{"formula": "LaNi₄B", "sg": "P6/mmm, no. 191", "xc": "r²SCAN", "rigidity modulus [GPa]": 71, "Young's modulus [GPa]": 186}
{"formula": "Y₃Cu₅", "sg": "P6̄2m, no. 189", "xc": "r²SCAN", "magnetization M [μ_B/atom]": 0.0}
{"formula": "(110)-oriented ZrSn₂N₄ surface", "sg": "Imma, no. 74", "xc": "r2SCAN+rVV10", "γ_surf [J/m2]": 1.7}
{"formula": "(116)-oriented Mn₅Ga₂Al surface", "sg": "I4/mmm, no. 139", "xc": "r²SCAN", "workfunction [eV]": 4.3}
{"formula": "MgNiPt₃O₈", "sg": "R3̄m, no. 166", "xc": "r2SCAN+U", "cell volume per atom [A^3/atom]": 12}
{"formula": "LiAuIn₃Pb", "sg": "Cmcm, no. 63", "xc": "r²SCAN", "compression modulus [GPa]": 46}
{"formula": "Ca₂Pb₂MgSnTe₆", "sg": "C2/m, no. 12", "xc": "r2SCAN+rVV10", "theoretical E_g [eV]": 0.9}
{"formula": "Y₂Zr₅O₁₃", "sg": "P1̄, no. 2", "case": "vacant O site (Va_O)", "xc": "the study of a defect (r2SCAN, against HSE06's band edges)", "O vacancy formation energy under O-poor conditions with the Fermi level at mid-gap [eV]": -2.66}
{"formula": "K₁₂(AsO₅)(AsO₄)₃", "sg": "P1, no. 1", "xc": "r2SCAN+rVV10", "cell volume per atom [A^3/atom]": 17}
{"formula": "Zr₆AgAu₂", "sg": "Fmmm, no. 69", "xc": "r²SCAN", "cell volume per atom [A^3/atom]": 21}
{"formula": "Zr₂CdC", "sg": "P6₃/mmc, no. 194", "xc": "r²SCAN", "heat of formation [eV per atom]": -0.6}
{"formula": "PdHf11O24", "sg": "P1", "xc": "r²SCAN", "compression modulus [GPa]": 224}
{"formula": "BaCa₃Cu₄N₄", "sg": "P4̄2m, no. 111", "xc": "r²SCAN", "heat of formation [eV per atom]": -0.6}
{"formula": "HgZnTe₂", "sg": "P4̄m2, no. 115", "xc": "r2SCAN+rVV10", "theoretical E_g [eV]": 0.5}
{"formula": "(100)-oriented Al₄Sb₃As surface", "sg": "Pmn2₁, no. 31", "xc": "r2SCAN+rVV10", "γ_surf [J/m2]": 0.7}
{"formula": "MnNi8Zn3N3", "sg": "P4/mmm", "case": "neutral N vacancy", "xc": "r²SCAN", "vacancy-induced change in total magnetic moment [Bohr magnetons]": 0.03}
{"formula": "BaPa₃N₃Te", "sg": "P4/nmm, no. 129", "xc": "r²SCAN", "compression modulus [GPa]": 68}
{"formula": "AlGe₂AsO₈", "sg": "C2/c, no. 15", "xc": "r2SCAN+rVV10", "conduction-band density of states effective mass [m_e]": 0.32, "density of states effective mass of holes m_dh [m_e]": 3.77, "minimum interband spacing to the next-higher band over near-edge electron states [eV]": 2.09, "electron effective mass in the lightest direction [m_e]": 0.31, "effective electron mass m_n* in the direction of largest mass [m_e]": 0.35, "energy of the lowest opposite-spin conduction state above the conduction band minimum [eV]": 0.00}
{"formula": "Ca3Sc8Ga3S16", "sg": "R-3m", "case": "(0001) surface", "xc": "r2SCAN+rVV10", "γ_surf [J/m2]": 0.2}
{"formula": "Ba2ZnGaAsO3", "sg": "P21/c", "xc": "an optimally tuned hybrid with spin-orbit coupling", "theoretical E_g [eV]": 1.5}
{"formula": "Mg32TeSe25S6", "sg": "P3m1", "xc": "HSE06", "theoretical smallest direct gap [eV]": 3.69}
{"formula": "Ti₃SnO₈", "sg": "P2, no. 3", "xc": "r2SCAN+U", "density [g/cm3]": 5.06, "energy relative to the most stable decomposition products [meV per atom]": 20}
{"formula": "HfMn₂₆Co₂₇", "sg": "Pm3̄m, no. 221", "xc": "r²SCAN", "density [g/cm3]": 8.45, "energy relative to the most stable decomposition products [meV per atom]": 71, "cohesion energy [eV per atom]": 4.17, "total density of states (TDOS) at E_F [per eV per atom]": 0.76}
{"formula": "Ti₅IrO₁₂", "sg": "F222, no. 22", "xc": "r2SCAN+U", "remark": "the magnetic order is undecided", "magnetization M [μ_B/atom]": 0.1}
{"formula": "Ce₃SbN", "sg": "P6₃/mmc, no. 194", "xc": "r²SCAN", "rigidity modulus [GPa]": 35, "Young's modulus [GPa]": 86}
{"formula": "CsY₃Sb₂Te₂", "sg": "R3̄m, no. 166", "xc": "r2SCAN+rVV10", "compression modulus [GPa]": 44}
{"formula": "ThCd₃P₂Se₂", "sg": "R3m, no. 160", "xc": "DD-r2SCANH with spin-orbit coupling", "theoretical E_g [eV]": 2.1}
{"formula": "Ag₈Mn₇ThF₄₈", "sg": "P1̄, no. 2", "xc": "r2SCAN+U", "largest atom-resolved magnetic moment [Bohr magnetons]": 2.49, "magnetization [T]": 0.18, "magnetic energy difference ΔE = E_other − E_FM (lowest-energy other order) [meV per magnetic atom]": -15}
{"formula": "Cs₁₇Pr₁₈AgS₃₆", "sg": "P3m1, no. 156", "xc": "HSEsol", "heat of formation [eV per atom]": -2.0}
{"formula": "CdSiTe₃", "sg": "I4̄2d, no. 122", "xc": "r2SCAN+rVV10", "density [g/cm3]": 5.19, "energy relative to the most stable decomposition products [meV per atom]": 24, "cohesion energy [eV per atom]": 2.94}
{"formula": "MgFeIr₂", "sg": "Fm3̄m, no. 225", "xc": "r²SCAN", "heat of formation [eV per atom]": -0.3}
{"formula": "(112)-oriented YBiO₄ surface", "sg": "I4₁/a, no. 88", "xc": "r2SCAN+rVV10", "remark": "about 0.3 eV less on a face of like energy", "ionization potential (semilocal DFT) [eV]": 6.80, "semilocal EA [eV]": 5.13}